{"formula": "cubic LuNiZn₄", "sg": "F-43m, cubic", "xc": "PBEsol", "density of electronic states g(E) within roughly 0.2 eV on either side of the Fermi level [states/eV per atom]": 0.610}